Calculated properties

Calculations on the (110) surface of monoclinic indium digermanate (16.0 Å thick layer) with GGA-PBE yield an ionization potential (IP) of 7.36 eV.

With GGA-PBEsol, we obtain for Y<sub>4</sub>As<sub>2</sub>S<sub>3</sub> in P-6m2, No. 187 a K<sub>0</sub> of 69 GPa.